PET-OMat-S (machine-learned potential) gives Cr3NbTi2N6 (space group #156) (remark: without LO-TO splitting) a highest-frequency Γ mode without LO–TO splitting of 568 cm^-1.
PET-OMAD-S (machine-learned potential) predicts that HfTaV2Ge2 (space group P4mm) (remark: without LO-TO splitting) has a highest-frequency Γ mode without LO–TO splitting of 309 cm^-1.